- tetragonal CuNiMg4(101) slab (space group No. 124), 6.0 Å film: r2SCAN meta-GGA nearest-neighbor distance averaged over all atoms 2.524 angstrom, z_max − z_min of the slab's atomic positions 4.580 angstrom, shortest interatomic contact 2.378 angstrom
- rhombohedral ScO(11-20) slab (space group No. 166), 6.6 Å film: r2SCAN meta-GGA nearest-neighbor distance averaged over all atoms 2.014 angstrom, z_max − z_min of the slab's atomic positions 4.981 angstrom, shortest interatomic contact 1.985 angstrom
- tetragonal NbZrO4(110) slab (space group No. 109), 9.6 Å film: r2SCAN meta-GGA nearest-neighbor distance averaged over all atoms 1.956 angstrom, z_max − z_min of the slab's atomic positions 9.303 angstrom, shortest interatomic contact 1.864 angstrom
- ScBi2AlO6 (space group P21/c), (010) surface, 8.4 Å film: DFT (PBEsol) nearest-neighbor distance averaged over all atoms 1.990 angstrom, z_max − z_min of the slab's atomic positions 7.569 angstrom, shortest interatomic contact 1.804 angstrom
- monoclinic ordered GeS0.5Se0.5 (space group No. 14), two-dimensional crystal, 2 layers: rev-vdW-DF2 nearest-neighbor distance averaged over all atoms 2.475 angstrom, distance between the outermost atomic planes 8.033 angstrom, avg. interlayer spacing 5.395 angstrom
- trigonal ordered Hf0.75Ti0.25As(11-20) slab (space group No. 156), 5.6 Å film: DFT (PBEsol) nearest-neighbor distance averaged over all atoms 2.517 angstrom, z_max − z_min of the slab's atomic positions 4.193 angstrom, shortest interatomic contact 2.401 angstrom
- L10 RhV(101) slab, 6.5 Å film: r2SCAN meta-GGA nearest-neighbor distance averaged over all atoms 2.574 angstrom, z_max − z_min of the slab's atomic positions 4.260 angstrom, shortest interatomic contact 2.552 angstrom
- TlSbF6 (space group C2/m), (100) surface, 15.3 Å film: DFT (PBEsol) nearest-neighbor distance averaged over all atoms 2.016 angstrom, z_max − z_min of the slab's atomic positions 15.11 angstrom, shortest interatomic contact 1.879 angstrom
- WFe2Al (space group P4/mmm), (110) surface, 8.1 Å film: r2SCAN meta-GGA nearest-neighbor distance averaged over all atoms 2.439 angstrom, z_max − z_min of the slab's atomic positions 6.442 angstrom, shortest interatomic contact 2.345 angstrom
- trigonal Zn2Ag2CaBa(11-20) slab (space group No. 164), 4.7 Å film: r2SCAN meta-GGA nearest-neighbor distance averaged over all atoms 2.820 angstrom, z_max − z_min of the slab's atomic positions 2.588 angstrom, shortest interatomic contact 2.597 angstrom
- CaFeO3 (space group Pnma), (100) surface, 5.3 Å film: r2SCAN meta-GGA nearest-neighbor distance averaged over all atoms 1.910 angstrom, z_max − z_min of the slab's atomic positions 4.524 angstrom, shortest interatomic contact 1.709 angstrom
- hexagonal GaMg2(10-10) slab (space group No. 189), 6.7 Å film: r2SCAN meta-GGA nearest-neighbor distance averaged over all atoms 2.785 angstrom, z_max − z_min of the slab's atomic positions 5.042 angstrom, shortest interatomic contact 2.731 angstrom
- tetragonal CuPt2Y(100) slab (space group No. 139), 8.2 Å film: r2SCAN meta-GGA nearest-neighbor distance averaged over all atoms 2.766 angstrom, z_max − z_min of the slab's atomic positions 6.568 angstrom, shortest interatomic contact 2.681 angstrom
- monoclinic Ru2Ag3LiO6(010) slab (space group No. 12), 4.4 Å film: r2SCAN meta-GGA nearest-neighbor distance averaged over all atoms 1.920 angstrom, z_max − z_min of the slab's atomic positions 4.746 angstrom, shortest interatomic contact 1.734 angstrom
- Ir2Ni5Ga (space group Fmmm), (110) surface, 10.4 Å film: DFT (PBEsol) nearest-neighbor distance averaged over all atoms 2.501 angstrom, z_max − z_min of the slab's atomic positions 8.590 angstrom, shortest interatomic contact 2.476 angstrom
- D022 MoNi3 (space group I4/mmm), (100) surface, 7.1 Å film: r2SCAN meta-GGA nearest-neighbor distance averaged over all atoms 2.438 angstrom, z_max − z_min of the slab's atomic positions 5.334 angstrom, shortest interatomic contact 2.400 angstrom